First-principles data

α-cristobalite SiO₂(101) with a single-silanol density of 4.9 nm⁻², reaction O-SiI3* + H2O → O-SiI2(OH)* + HI (co-reactant's ligand exchange; following O-H* + SiI4 → O-SiI3* + HI; the grafted Si is bonded to one O of the surface), cell area 1.63 nm² by transition-state theory on RPBE//r2SCAN+rVV10 (remark: r2SCAN+rVV10 missed its lab check on barriers) -> log10(k/s⁻¹) from the adsorbed state at 300 °C 2.6, log10(k/s⁻¹) from the adsorbed state at 400 °C 3.9
β-Si₃N₄(0001) (NH₂: 6.0/nm², NH: 6.0/nm²), reaction N-H* + Ge(OMe)4 → N-Ge(OMe)3* + MeOH (first ligand exchange), cell area 1.50 nm² by transition-state theory on rev-vdW-DF2//r2SCAN+rVV10 (remark: r2SCAN+rVV10 missed its lab check on barriers) -> log10(k/s⁻¹) from the adsorbed state at 100 °C 7.7, log10(k/s⁻¹) from the adsorbed state at 200 °C 8.8, log10(k/s⁻¹) from the adsorbed state at 300 °C 9.6, log10(k/s⁻¹) from the adsorbed state at 400 °C 10.1